Calculated properties

| crystal | symmetry | case | functional | remark | result | expt. |
|---|---|---|---|---|---|---|
| Na₂₄AuV₇Cl₄₈ | C2/m | - | hybrid DFT (HSE06) | - | calculated band gap E_g 2.04 eV | - |
| LiC₃₂O₄N₂H₃₃ | P1 | - | evGW0 | - | calculated band gap E_g 4.82 eV | - |
| Ca₇Zn₁₆GeSb₁₆ | Cm | - | hybrid DFT (HSE06) | - | total magnetic moment per atom 0.00 μB/atom | - |
| Ag₂CdGeSe₄ | Pc | - | r2SCAN+rVV10 | - | crystal density 5.73 g cm⁻³; energy relative to competing phases 7 meV/atom; cohesive energy (E_coh) 3.17 eV per atom | - |
| GdTe | Fm-3m | - | DFT (r2SCAN) | - | total magnetic moment per atom 0.00 μB/atom | - |
| Lu₂Zr₃S₉ | R3̄m | neutral sulfur-site vacancy | r2SCAN+rVV10 | - | change in net spin moment caused by a single vacancy 0.00 μ_B | - |
| ordered Hg₀.₂₅Zn₀.₇₅ | P6₃/mmc | - | DFT (r2SCAN) | - | modulus of elasticity in shear 30 GPa; elastic modulus (E) 77 GPa | - |
| MoRu₃ | P6₃/mmc | - | DFT (r2SCAN) | - | modulus of elasticity in shear 172 GPa; elastic modulus (E) 439 GPa | - |
| BaAu₂SnSe₄ | P422 | - | hybrid DFT (HSE06) | - | calculated minimum vertical gap between the valence and conduction bands 1.44 eV; calculated SOC-corrected band gap 1.23 eV | - |
| BeSe (beryllium selenide) | R3m | - | DFT (r2SCAN) | - | formation enthalpy -0.93 eV per atom | - |
| Ca₃Mg₅F₁₆ | P2/c | - | r2SCAN+rVV10 | - | total magnetic moment per atom 0.00 μB/atom | - |
| CsRhGeSe₂S₂ | R3 | - | DFT (r2SCAN) | - | formation enthalpy -0.75 eV per atom | - |
| Cu2SiSe3 | P31 | - | hybrid DFT (HSE06) | - | calculated minimum vertical gap between the valence and conduction bands 1.18 eV; calculated SOC-corrected band gap 1.16 eV; crystal density 5.16 g cm⁻³; energy relative to competing phases -15 meV/atom | Cu2SiSe3 (β, monoclinic, Cc): density = 5.237 g/cm³ (X-ray density) |
| BaSrAlTaO6 | F-43m | - | DFT (r2SCAN) | - | formation enthalpy -3.33 eV per atom | - |
| Cu3Ni2SbO6 | C2/m | - | r2SCAN+U | - | V/N 11.7 Å^3/atom | - |
| Li3Rh4AgCd4Sn4 | P-43m | (110) surface | RPBE | - | RPBE molecular adsorption energy of H₂ -0.09 eV | - |
| LiGaSiTeSe3 | P1 | - | the study of doping limits (r2SCAN+rVV10, against HSE06's band edges) | - | p-type pinning energy relative to the VBM 0.94 eV; depth of the n-type pinning level below the bottom of the conduction band 1.26 eV; minimum of the electron and hole doping limits 0.94 eV | - |
| Mg2GaPN4 | Pmn21 | Fe on Ga's site | the study of a defect (r2SCAN, against HSE06's band edges) | - | defect formation energy E_f (E_F at midgap, most favorable chemical potentials) 1.10 eV | - |
| K₂Ba₂Te₃ | I2₁3 | - | r2SCAN+rVV10 | without LO-TO splitting | highest-frequency Γ mode without LO–TO splitting 125 1/cm | - |
| Nb₃MoTe₂ | P4mm | - | r2SCAN+rVV10 | - | V/N 21.2 Å^3/atom | - |
| WSi₂N₄ | P6̄m2 | (112̄6) surface | DFT (r2SCAN) | - | surface energy 3.05 J m⁻² | - |
| Na₄ZnTeO₆ | C2/m | - | hybrid DFT (HSE06) | - | calculated minimum vertical gap between the valence and conduction bands 3.82 eV; crystal density 4.42 g cm⁻³; energy relative to competing phases 29 meV/atom | - |
| Lu₂BiInS₆ | C2/m | - | hybrid DFT (HSE06) | - | calculated minimum vertical gap between the valence and conduction bands 2.62 eV | - |
| Zr₄NbSi₄ | Pnma | (010) surface | DFT (r2SCAN) | - | surface energy 1.63 J m⁻² | - |